Computed values

Within HSE06 on r²SCAN geometries, an In atom (bonded to 6 O at 2.11 to 2.30 Å) in amorphous In-Zn-O with In:Zn = 5:1 (pristine, quenched model 4) (remark: such values missed their lab check, which had only other elements; a learned potential made the glass) is found to have a C_Q(¹¹⁵In) of 213 MHz.